Computed values

Formula & Symmetry & Case & Functional & Remark & Result \\
\hline
(10$\bar{1}$0)-oriented NiAs-type BaO surface & - & 16.2 Å thin film & DFT-LDA & doubtful: it includes the strain energy of another functional's geometry & surface energy 0.76 J/m² \\
Ca2AlF8 & C2/m & - & r2SCAN meta-GGA & - & shortest distance between two atoms 1.779 Å \\